First-principles data

rutile titania, F replacing O (FO), charge 0, spin 1/2, about Cs symmetry, nucleus: Ti with 6 O at 1.88 to 2.01 Å, 2.84 Å from the atom with the most spin by hybrid DFT (HSE06) (remark: hardly checked against measurements for such a metal; much of the isotropic part may be the PAW potential's error; the orbital term is left out, and may be large) => isotropic part of the ⁴⁷Ti hyperfine tensor 1.83 MHz